Compound & Symmetry & Functional & Volume [Å³ per atom] \\
\hline
LiCaLuAu & F4̄3m, cubic & r²SCAN & 22.8 \\